DFT results

| compound | space group | functional | result |
|---|---|---|---|
| LaY2ScBi4 | P2/m | r²SCAN+rVV10 | electronic density of states at the Fermi level N(EF) 0.12 per eV per atom |
| AuCu3-type Sn₃U | - | r2SCAN | C11 95.7 GPa; C12 49.3 GPa; C44 36.0 GPa |